First-principles data

- gas-phase oxidative addition WCp2 + HF → WHCp2F: transition-state theory with Eckart tunneling on PW6B95-D3(BJ)//ωB97X-D3(BJ) (remark: the same calculation in ωB97M-V missed its lab check on rates; needs a change of spin, so may be far slower; may be far slower at low pressure; a path in another spin may be far faster; strong spin-orbit coupling is left out) base-10 logarithm of the bimolecular rate constant in cm³ molecule⁻¹ s⁻¹ for the triplet path at 100 °C in the high-pressure limit -21.1, base-10 logarithm of the bimolecular rate constant in cm³ molecule⁻¹ s⁻¹ for the triplet path at 200 °C in the high-pressure limit -19.3, base-10 logarithm of the bimolecular rate constant in cm³ molecule⁻¹ s⁻¹ for the triplet path at 300 °C in the high-pressure limit -18.1, base-10 logarithm of the bimolecular rate constant in cm³ molecule⁻¹ s⁻¹ for the triplet path at 400 °C in the high-pressure limit -17.2
- dissociation of adsorbed Ni(CH₂CHCH₂) into adsorbed Ni(CH₂CHCH) and H on Ni(111): RPBE//rev-vdW-DF2 (remark: this method puts whole depositions too far uphill) reaction energy E_rxn, non-interacting separate adsorbates 0.66 eV
- elementary step CH₃CH(CH₃)OH* → CH₃CH(CH₂)OH* + H* on EtCp-covered Mo(110) (2.3 EtCp nm⁻²), in-plane cell area 1.75 nm²: harmonic transition-state theory on RPBE//rev-vdW-DF2 (remark: may be too fast, as any rise to the separated fragments isn't counted) log10 γ (reaction probability per gas-phase collision with the surface, no blocking by the layer, 300 °C) -22.4
- amorphous ZrSiO4, one H2O molecule, at one cell's lowest site, centred 2.39 Å from the nearest atom of the undisturbed glass, closest contact H to O 2.00 Å: PBE0-D3(BJ) on r2SCAN+rVV10 geometries (remark: not checked against measurements; a learned potential made the glass; bonds of the glass change; for the intact gas, which may also react with the glass) solution energy (relative to the free gas, negative if bound) -0.95 eV